DFT results

[DFT-PBE] Cd2AsCl (P3m1), -2.4% (0001) biaxial strain: lowest optical phonon frequency at Γ (imaginary shown as negative) = 29.32 cm⁻¹
[DFT-PBEsol] Hf3Si3N8 (R3): lowest optical phonon frequency at Γ (imaginary shown as negative) = 83.39 cm⁻¹, average ε∞ = 6.667, n∞ (orientational average) = 2.582, birefringence Δn (ne − no) = -0.066